Simulation summary

SnZnSSe [R3m] was studied in HSE06@PBE, where its theoretical minimum direct band gap equals 1.646 eV.